Computed values

AuGa4Pd3Sr2 (No. 115) | r2SCAN meta-GGA | interband ε2 (0.5 eV): 95 | interband ε2 (0.75 eV): 60 | interband ε2 (1 eV): 38 | interband ε2 (1.25 eV): 25 | interband ε2 (1.5 eV): 21 | interband ε2 (2 eV): 11
Ga9Pt2Y3 (No. 71) | r2SCAN meta-GGA | bulk modulus: 99 GPa
Cl4F2PaRb2 (No. 12) | r2SCAN+rVV10 shifted to the HSE06 gap | onset of direct absorption at 1 per μm: 4.45 eV | theoretical onset above band gap: 1.11 eV | onset of direct absorption at 10 per μm: 7.09 eV | direct absorption at 589 nm: 0.00 per μm | efficiency of an ideal solar cell 0.5 μm thick by direct absorption: 0.1 %
Co2PdS4 (No. 227) | r2SCAN meta-GGA | formation energy: -0.5 eV per atom